Computed values

Calculations on a 2D sheet of ordered WSe₁.₅S₀.₅ with r2SCAN meta-GGA (remark: doubtful) yield an ionization potential (IP) of 5.63 eV.

Calculations on a 2D sheet of Bi₅SbSeTe₈ (strained +1% along both in-plane axes) with HSE06@PBE yield an ionization potential (IP) of 5.57 eV.

Calculations on a 2D sheet of S₂W (strained +2% along both in-plane axes) with HSE06@PBE yield an ionization potential (IP) of 5.81 eV.

Calculations on a 2D sheet of CuInS₂ with GGA-PBEsol yield an ionization potential (IP) of 5.70 eV.

Calculations on a sheet of BiSbSe3 with rSCAN (remark: doubtful) yield an ionization potential (IP) of 5.99 eV.

With DFT-LDA, we obtain for a 2D sheet of Se₂W (constrained to the WS₂ lattice) an ionization potential (IP) of 5.24 eV.

Calculations on a 2D sheet of Sb₂SnTe₄ (in-plane uniaxial ε = +1.5%, ⊥ shortest lattice translation) with DFT-LDA yield an ionization potential (IP) of 5.12 eV.

With WC, we obtain for a 2D sheet of CaH₄O₄Zn (strained +1% along both in-plane axes) an ionization potential (IP) of 4.41 eV.

Calculations on a 2D sheet of MoSe₂ (in-plane uniaxial ε = -1.2%, ⊥ shortest lattice translation) with DFT-LDA yield an ionization potential (IP) of 5.37 eV.

With HSE06 hybrid DFT, we obtain for a 2D sheet of AlGe₂S₅Sb (remark: doubtful) an ionization potential (IP) of 4.92 eV.

Calculations on a sheet of Bi2SeTe2 with PBE+D3(BJ) (remark: doubtful) yield an ionization potential (IP) of 5.85 eV.

Calculations on a sheet of GaTe (on the lattice of GaSe) with r2SCAN meta-GGA yield an ionization potential (IP) of 4.66 eV.

With GGA-PBEsol, we obtain for a sheet of CPH6F (remark: doubtful) an ionization potential (IP) of 6.80 eV.

Calculations on a 2D sheet of SSeSn (strained +3% along both in-plane axes) with GGA-PBEsol yield an ionization potential (IP) of 6.51 eV.

With SCAN, we obtain for a 2D sheet of ordered GaTe₀.₅Se₀.₂₅S₀.₂₅ (strained +2.4% along both in-plane axes) (remark: doubtful) an ionization potential (IP) of 5.63 eV.

With GGA-PBEsol, we obtain for a sheet of H2CdO2 (+1% biaxial strain in its plane) an ionization potential (IP) of 4.37 eV.

With GGA-PBEsol, we obtain for a 2D sheet of ordered W₀.₅Mo₀.₅SSe an ionization potential (IP) of 5.52 eV.

With revPBE, we obtain for a 2D sheet of ordered GeS₀.₅Se₀.₅ (strained +4.8% along both in-plane axes) (remark: doubtful: it relaxed to a cell whose proportions differ from the given one's by over 8%) an ionization potential (IP) of 5.11 eV.

Calculations on a 2D sheet of Sb₄Te₉Y₂ (constrained to the Bi₂Sb₄Te₉ lattice) with GGA-PBEsol yield an ionization potential (IP) of 5.18 eV.

With HSE06 hybrid DFT, we obtain for a 2D sheet of ordered WS₁.₅Se₀.₅ (remark: doubtful) an ionization potential (IP) of 5.71 eV.

With PBE+D2, we obtain for a 2D sheet of FH₆PSi (remark: doubtful) an ionization potential (IP) of 7.23 eV.

Calculations on a 2D sheet of MoSeTe (in-plane uniaxial ε = +0.75%, ⊥ shortest lattice translation) with rSCAN (remark: doubtful) yield an ionization potential (IP) of 5.80 eV.

Calculations on a 2D sheet of MoSSe with DFT-LDA (remark: doubtful) yield an ionization potential (IP) of 6.25 eV.

With r2SCAN meta-GGA, we obtain for a 2D sheet of H₂O₂Zn (strained +2% along both in-plane axes) an ionization potential (IP) of 4.25 eV.